Calculated properties

## orthorhombic Na<sub>2</sub>PdO<sub>2</sub> [Immm, No. 71]
r²SCAN results
high-frequency dielectric constant ε<sub>∞</sub> (r2SCAN): 4.23

## YAg3P2S8 [C2/c]
r²SCAN results
high-frequency dielectric constant ε<sub>∞</sub> (r2SCAN): 5.81